DFT results

Within HSE06 on r2SCAN geometries, an O atom (bonded to 2 In and 1 Ga at 1.81 to 2.12 Å) in amorphous InGaZnO4 (defect-free, quenched sample 3) (remark: such values missed their lab check; a learned potential made the glass) is found to have a ¹⁷O quadrupole coupling constant (C_Q) of 5.67 MHz.